DFT results

NbO (space group P-6m2) / PBEsol+DMFT / largest persistent d-electron local moment in the paramagnet 0.094 μ_B / maximum instantaneous local moment of a d shell 1.551 μ_B / quasiparticle mass enhancement 1.120
VNbC2 (space group P-6m2) / r2SCAN / E_f -0.48 eV atom⁻¹
Lu2C3N6 (space group C2/m) / MS1 (remark: doubtful) / harmonic mean of the directional hole effective masses 1.428 m_0
In7Sn2 (space group P-31m), (11-20) plane strained biaxially by +1.6% / HSE06 / density of states within about 0.2 eV of the Fermi energy 0.409 states/eV per atom / elastic strain energy 2.971 meV atom⁻¹ / mean in-plane normal stress in the tension-positive convention 1.215 GPa
Ti6PdSb (space group Pm-3) / MACE-MPA-0 (machine-learned potential) / lowest zone-center optical phonon frequency (negative if imaginary) 105.0 cm^-1
ZrTa2NbSi2 (space group Cm) / PBEsol / density of states within about 0.2 eV of the Fermi energy 0.615 states/eV per atom / Hill shear modulus 121.7 GPa / Young's modulus E in the Hill approximation 302.1 GPa / directionally averaged resistivity–mean free path product 13.51 10⁻¹⁶ Ω m² / Hill-averaged Poisson ratio 0.242 / v_L (polycrystal) 5.947 km s⁻¹
trisilver arsenide (space group Pmmn) / r2SCAN-L / cell volume per atom 18.2 Å3/atom
Pd9AlIn2 (space group Immm), +2.4% biaxial strain in the (001) plane, other dimensions held / PET-MAD-S 1.6 (machine-learned potential) / lowest zone-center optical phonon frequency (negative if imaginary) 58.82 cm^-1